Pb2AlZr (space group Pmma) / DFT (LDA) / density of states within about 0.4 eV of the Fermi energy 0.624 states/eV per atom
hexagonal tungsten mononitride (space group P-6m2), (0001)-plane biaxial strain: -0.75% / DFT-r2SCAN / calculated E_gap 0.00 eV